| Compound | Symmetry | Case | Method | Remark | Result |
|---|---|---|---|---|---|
| Y3AgCuAuTe6 | P3 | temperature: 900, bands: hse06, carriers: holes, doping: 19 | strained cells' levels (r2SCAN, without spin-orbit coupling) | - | DP constant for holes 1.9 eV |
| Li5AgIn4Al2Te12 | I-4 | - | DFT-r2SCAN | - | shear modulus 13 GPa; Young's modulus 34 GPa |
| Tb2Ni6GaAl9 | P6/mmm | - | DFT-r2SCAN | - | room-temperature resistivity 15.3 μΩ·cm |
| Li$_{2}$Y$_{2}$MgHfZr$_{2}$N$_{7}$ | R3m, #160 | - | DFT-r2SCAN | - | heat of formation -1.65 eV/atom |
| Ca$_{2}$SmTaO$_{6}$ | P2$_{1}$, #4 | - | DFT-HSE06 | 4f levels left out | theoretical band gap E$_{g}$ 6.12 eV |
| YTa$_{3}$O$_{6}$ | P6$_{3}$/mcm, #193 | temperature: 300 | Boltzmann equation in PET-MAD, on a structure that the potential relaxed and DFT didn't | - | orientationally averaged κ$_{ph}$ at T = 300 K from the BTE with MLIP force constants 23.86 W m-1 K-1; lattice contribution to the thermal conductivity at 300 K, maximum over all directions (Boltzmann transport, machine-learnt potential) 30.66 W m-1 K-1; smallest eigenvalue of κ$_{lat}$ (ML potential, phonon BTE, T = 300 K) 10.24 W m-1 K-1; max/min LTC anisotropy at 300 K (MLIP-BTE) 2.99; orientation-averaged phonon thermal conductivity at 300 K excluding phonon-isotope scattering (BTE with MLIP force constants) 24.14 W m-1 K-1; MLIP-BTE average phonon linewidth normalized by frequency at 300 K 0.48 % |
| Sr$_{2}$CuBi | Fm$\bar{3}$m, #225 | - | DFT-HSE06 | - | theoretical band gap E$_{g}$ 0.28 eV |
| AlSi$_{4}$C$_{4}$N | Pmn2$_{1}$, #31 | - | r2SCAN+rVV10 | - | mean atomic volume 10.3 Å³ per atom |